DFT-PBEsol run on Cd2Ge2P3Sb (C2, no. 5) finished: volume = 24 Å³ per atom
DFT-r2SCAN run on Zn3AsCl2I (Pm) finished: volume = 27 Å³ per atom
DFT-PBEsol run on LaPt2In2B (P4/mmm) finished: volume = 19 Å³ per atom
DFT-r2SCAN run on GaAlN2 (R-3m), +2.4% uniaxial strain along [11-20] finished: volume = 9 Å³ per atom